Calculated properties

| Formula | Symmetry | Theory | Calculated VBM–CBM gap [eV] |
|---|---|---|---|
| ScTiCu2 | P4/mmm | DFT (PBEsol) | 0.00 |